Ca3 Cs4 H10 [#139] / r²SCAN / band gap Eg neglecting spin-orbit coupling (r2SCAN): 3.46 eV